DFT results

With r2SCAN, we obtain for CuPdSr2As2 (space group P-6m2) a volume of 23.1 Å³ per atom.

With PET-MAD-S 1.6 (machine-learned potential), we obtain for BiCa4Te2I (space group I4/mmm) a volume of 33.5 Å³ per atom.